First-principles data

Compound, Space group, Case, Theory, Result
Ba2NaAuO4, "P4/mmm, no. 123", -, SevenNet-l3i5 (machine-learned potential), modulus of rigidity (Hill average) 39.11 GPa; E_Hill 98.56 GPa; Hill-averaged Poisson ratio 0.260; isotropic aggregate VP 4.283 km/s; polycrystalline shear wave velocity 2.439 km/s; Debye temperature (elastic) 310.1 K
Cs3Br2I, P-3m1, -, SevenNet-0 (machine-learned potential), modulus of rigidity (Hill average) 2.65 GPa; E_Hill 7.37 GPa; stiffness matrix element C11 14.94 GPa; stiffness matrix element C12 7.66 GPa; stiffness matrix element C13 10.83 GPa; stiffness matrix element C33 12.27 GPa
MgHg2S3, "Imm2, no. 44", -, PET-OMat-S (machine-learned potential), modulus of rigidity (Hill average) 17.54 GPa; E_Hill 47.22 GPa; Hill-averaged Poisson ratio 0.346; isotropic aggregate VP 3.630 km/s; polycrystalline shear wave velocity 1.762 km/s; Debye temperature (elastic) 200.2 K
PdNi2AgSn2, "Cmmm, no. 65", -, MACE-MPA-0 (machine-learned potential), modulus of rigidity (Hill average) 37.91 GPa; E_Hill 100.2 GPa; Hill-averaged Poisson ratio 0.322; isotropic aggregate VP 4.106 km/s; polycrystalline shear wave velocity 2.103 km/s; Debye temperature (elastic) 265.8 K
Na2HgGeTeSSe2, "P1, no. 1", -, r2SCAN meta-GGA, modulus of rigidity (Hill average) 10.08 GPa; E_Hill 26.83 GPa; Hill-averaged Poisson ratio 0.331; isotropic aggregate VP 2.874 km/s; polycrystalline shear wave velocity 1.444 km/s
KNa2Bi, Fm-3m, on the lattice of KNa2Sb, PBEsol+D3(BJ), modulus of rigidity (Hill average) 19.49 GPa; E_Hill 46.80 GPa; stiffness matrix element C11 42.64 GPa; stiffness matrix element C12 17.79 GPa; stiffness matrix element C44 26.35 GPa
In2Al3P4Sb, "Cm, no. 8", -, MACE-MPA-0 (machine-learned potential), modulus of rigidity (Hill average) 33.66 GPa; E_Hill 88.12 GPa; Hill-averaged Poisson ratio 0.309; Vickers hardness (empirical model) 5.083 GPa; isotropic aggregate VP 5.663 km/s; polycrystalline shear wave velocity 2.978 km/s
Ir3Ni3Ge2Si, "P-62m, no. 189", -, MACE-MPA-0 (machine-learned potential), modulus of rigidity (Hill average) 58.50 GPa; E_Hill 161.7 GPa; stiffness matrix element C11 291.0 GPa; stiffness matrix element C12 167.0 GPa; stiffness matrix element C13 213.2 GPa; stiffness matrix element C33 291.2 GPa
NbS, "P-6m2, no. 187", -, PET-OMAD-S (machine-learned potential), modulus of rigidity (Hill average) 77.42 GPa; E_Hill 201.8 GPa; stiffness matrix element C11 231.7 GPa; stiffness matrix element C12 122.8 GPa; stiffness matrix element C13 137.3 GPa; stiffness matrix element C33 301.2 GPa
CaPt3Cu2, "P6/mmm, no. 191", -, DFT (PBEsol), modulus of rigidity (Hill average) 71.43 GPa; E_Hill 186.8 GPa; stiffness matrix element C11 263.3 GPa; stiffness matrix element C12 113.3 GPa; stiffness matrix element C13 105.8 GPa; stiffness matrix element C33 277.4 GPa
Sr2LaNbO6, C2/m, -, SevenNet-0 (machine-learned potential), modulus of rigidity (Hill average) 46.23 GPa; E_Hill 122.6 GPa; Hill-averaged Poisson ratio 0.326; isotropic aggregate VP 5.786 km/s; polycrystalline shear wave velocity 2.939 km/s; Debye temperature (elastic) 392.4 K
GaAl4N5, "I-4, no. 82", -, DFT (PBEsol), modulus of rigidity (Hill average) 116.3 GPa; E_Hill 292.1 GPa; stiffness matrix element C11 323.7 GPa; stiffness matrix element C12 116.9 GPa; stiffness matrix element C13 156.4 GPa
Ac3LuO6, Cm, -, HSE06 hybrid DFT, modulus of rigidity (Hill average) 36.00 GPa; E_Hill 93.65 GPa; max. Γ phonon freq. (computed cell) 546.6 cm^-1; formation energy referenced to the P-3m1 phases of Ac2O3 and Lu2O3 48.28 meV/atom; Hill-averaged Poisson ratio 0.301; isotropic aggregate VP 3.728 km/s
V6GeAs, "Pm-3, no. 200", -, PET-OMat-S (machine-learned potential), modulus of rigidity (Hill average) 71.16 GPa; E_Hill 186.4 GPa; stiffness matrix element C11 259.3 GPa; stiffness matrix element C12 115.0 GPa; stiffness matrix element C44 70.51 GPa; Hill-averaged Poisson ratio 0.310
Fe4Al3GaGe4, "I4mm, no. 107", -, SevenNet-l3i5 (machine-learned potential), modulus of rigidity (Hill average) 33.97 GPa; E_Hill 93.66 GPa; max. Γ phonon freq. (computed cell) 294.8 cm^-1; formation energy referenced to the P4/nmm phases of FeAlGe and FeGaGe -2.393 meV/atom; Hill-averaged Poisson ratio 0.379; isotropic aggregate VP 5.236 km/s
CdHg4SSe4, "Imm2, no. 44", -, Stillinger-Weber (force field), modulus of rigidity (Hill average) 22.01 GPa; E_Hill 58.25 GPa; Hill-averaged Poisson ratio 0.323; isotropic aggregate VP 3.319 km/s; polycrystalline shear wave velocity 1.696 km/s; Debye temperature (elastic) 187.7 K